DFT results

Within binary-encounter-Bethe (BEB) theory on Hartree-Fock orbitals with an ωB97M-V threshold, gaseous MoCl3 (name: molybdenum trichloride) (remark: not checked against measurements; Hartree-Fock's electronic state may differ from DFT's) is found to have a total cross section for ionization by electron impact at 10 eV of 0.0885 Å², a total cross section for ionization by electron impact at 12 eV of 0.357 Å², a total cross section for ionization by electron impact at 15 eV of 1.54 Å², a total cross section for ionization by electron impact at 20 eV of 4.93 Å², a total cross section for ionization by electron impact at 30 eV of 9.21 Å² and a total cross section for ionization by electron impact at 50 eV of 12.6 Å².
gaseous AlOI (name: iodooxoaluminium) was studied in binary-encounter-Bethe (BEB) theory on Hartree-Fock orbitals with an ωB97M-V threshold (remark: not checked against measurements), where its total cross section for ionization by electron impact at 10 eV equals 0.0554 Å², its total cross section for ionization by electron impact at 12 eV equals 0.518 Å², its total cross section for ionization by electron impact at 15 eV equals 2.10 Å², its total cross section for ionization by electron impact at 20 eV equals 4.50 Å², its total cross section for ionization by electron impact at 30 eV equals 7.26 Å² and its total cross section for ionization by electron impact at 50 eV equals 9.16 Å².